First-principles data

* Co-Pt-Al compound CoPtAl2 in P21, [100] axis strained uniaxially by -1.5%: r²SCAN net spin moment 0.3 Bohr magnetons per atom
* silver iron tin selenide (AgFeSnSe4) in Imma, (001)-plane biaxial strain: +2%, cell clamped out of plane: HSEsol net spin moment 0.1 Bohr magnetons per atom
* Fe-Au-Pd-Ni compound Fe2AuPdNi4 in P4/mmm: GGA-PBEsol net spin moment 1.1 Bohr magnetons per atom
* W-Co compound WCo5 in Amm2, constrained to the WIr5 lattice: r²SCAN net spin moment 1.5 Bohr magnetons per atom
* lithium chromium bromide (Li2CrBr5) in Cm: HSE net spin moment 0.0 Bohr magnetons per atom
* VSnS2Se2 in C2/m: DFT-LDA net spin moment 0.1 Bohr magnetons per atom
* tin vanadium molybdenum sulfide (SnVMoS6) in P3m1: TASK net spin moment 0.1 Bohr magnetons per atom
* Fe-Ga-Al compound Fe5GaAl2 in P4/mmm: TM net spin moment 0.5 Bohr magnetons per atom
* Fe-Co-Ni compound FeCo3Ni in Pmm2, constrained to the IrCo3Ni lattice: HSE (remark: doubtful: the cells may be in different spin or electronic states, so their differences needn't come from the stated change) net spin moment 0.7 Bohr magnetons per atom
* magnesium nickel tin oxide (MgNiSn2O6) in R3, ferromagnetic (10-11) planes stacked antiferromagnetically: HSE net spin moment 0.0 Bohr magnetons per atom
* Mg2MnIBr5 in Cm, ferromagnetic (110) planes stacked antiferromagnetically: r²SCAN net spin moment 0.0 Bohr magnetons per atom
* CoNi3Cu2 in P-3m1: HSEsol net spin moment 0.7 Bohr magnetons per atom
* neptunium phosphide (NpP2) in P4/nmm: r²SCAN net spin moment 1.0 Bohr magnetons per atom
* Ta-Mn-Ir compound TaMnIr2 in Pmmm: MGGAC (remark: not the ground state) net spin moment 0.0 Bohr magnetons per atom
* Mn-Pt-Ni compound Mn3Pt4Ni4 in Immm, -0.75% (001) biaxial strain: GGA-PBEsol (remark: not the ground state) net spin moment 1.0 Bohr magnetons per atom
* USn3 in P4/mmm: HSE net spin moment 0.0 Bohr magnetons per atom
* V4CrCN4 in I4mm, constrained to the Ti4CrCN4 lattice: GGA-PBEsol (remark: doubtful) net spin moment 0.2 Bohr magnetons per atom
* thallium manganese trifluoride in Pm-3m, [001] axis strained uniaxially by +1%: B3PW91 net spin moment 0.0 Bohr magnetons per atom
* Mn-Ni-Al compound MnNi2Al3 in P4/mmm: PBEsol+SOC net spin moment 0.0 Bohr magnetons per atom
* Pt-Ni compound Pt3Ni in P4/mmm: vdW-DF-cx net spin moment 0.3 Bohr magnetons per atom
* Ni3O2 in Cmcm: r²SCAN net spin moment 0.8 Bohr magnetons per atom
* Ni-Cu compound Ni2Cu in P-3m1, -0.75% (0001) biaxial strain: revTPSS (remark: doubtful: the cell isn't fully relaxed) net spin moment 0.3 Bohr magnetons per atom
* BaNpO3 in Pm-3m: PBEsol+SOC net spin moment 0.5 Bohr magnetons per atom
* silver manganese chloride (Ag2MnCl4) in I-4: SCAN net spin moment 0.7 Bohr magnetons per atom
* Ru-Cu-Au compound RuCu4Au4 in I4/mmm: HSE net spin moment 0.2 Bohr magnetons per atom
* rubidium manganese chloride (Rb3MnCl5) in I4/mcm: GGA-PBEsol net spin moment 0.6 Bohr magnetons per atom
* iron cobalt silicide (FeCoSi) in Pnma, pressurized to 7.5 GPa: HSE (remark: doubtful: the cells may be in different spin or electronic states, so their differences needn't come from the stated change) net spin moment 1.1 Bohr magnetons per atom
* plutonium diselenide in P4/nmm, +0.5% (001) biaxial strain: DFT-LDA net spin moment 1.6 Bohr magnetons per atom
* chromous sulfide in P63/mmc: r²SCAN+rVV10 (remark: not the ground state) net spin moment 2.0 Bohr magnetons per atom
* Fe3PtNi12 in P4/mmm: r²SCAN+rVV10 net spin moment 1.1 Bohr magnetons per atom
* cesium copper cobalt sulfide (CsCuCoS2) in I-4m2, +4.5% [001] uniaxial strain, lateral dimensions fixed: GGA-PBEsol net spin moment 0.5 Bohr magnetons per atom
* CoGaGe in P4/nmm: BLYP net spin moment 0.2 Bohr magnetons per atom